Computed values

At the HSE06@PBE level, InNaSeTe [C2/m] shows a computed band gap Eg of 1.95 eV. According to RPBE+D3, a freestanding sheet of InSbTe₃ [R3m] (3-layer) (remark: doubtful) has a work function Φ of 5.04 eV. According to PET-OMat-S (machine-learned potential), the Mo_{V}[0] defect in MoVS₂Se₂ [P6̄m2] (24-atom simulation cell, with respect to the elemental phases) (remark: doubtful: it includes the strain energy of another functional's geometry) has a formation energy E_f of 0.20 eV. According to DFT-PBE, Ta₂O₅ [Cmmm] has a lattice parameter a of 3.871 angstrom, a lattice parameter b of 13.15 angstrom and a c-axis length of 3.891 angstrom. At the DFT-PBEsol level, Co₄SiGe₃(010) [Cm] (9.1 Å thick) shows a specific surface energy of 1.99 J m⁻². At the DFT-PBEsol level, the (110) surface of ZrPtSi [F-43m] (6.4 Å film) shows a work function Φ of 3.97 eV. At the EAM (force field) level, Mo₂W(110) [I4/mmm] (6.7 Å thick) shows a specific surface energy of 2.32 J m⁻². In the lab, Cu (fcc, Fm-3m) shows a mean surface energy of 1.7 J/m². According to DFT-PBE, the (110) surface of Cu [Fm-3m] (11.3 Å film) (remark: doubtful: it includes the strain energy of another functional's geometry) has a specific surface energy of 1.71 J m⁻². According to PBEsol+D3(BJ), a sheet of BiSbTe3 [R3m] (1 layer) has an E_vac − E_VBM of 5.11 eV. In experiments on NbN (phase not stated), the band gap is 0 eV (a metal, no gap). At the DFT-PBEsol level, zinc-blende NbN shows a computed band gap Eg of 0.00 eV. At the DFT-r2SCAN level, the Zr_{Hf} defect in VHfSi [P4/nmm] (dopant: Zr, 25%) shows a N(E) within ~0.4 eV of EF of 0.452 states/eV per atom. At the DFT-PBEsol level, VTiHf₂O₈ [P1̄] shows a heat of formation of -3.14 eV per atom. At the DFT-PBE level, a freestanding sheet of Sn₂ZrHfSe₈ shows a work function Φ of 5.85 eV. According to DFT-r2SCAN, the P_{S} defect (site 3 of 3) in Pb₃S₂Se [P1̄] (1/12 substitution) (remark: doubtful) has a substitutional energy of 1.88 eV. According to PBE+D3(BJ), In2GaSe2S [Cm] has a volume per atom of 26.7 Å3/atom. According to PBEsol+D3(BJ), Cd₃F₂BrCl₃ [Fmm2] has a largest normal-mode wavenumber at the simulation cell's Brillouin-zone center of 527.1 cm⁻¹.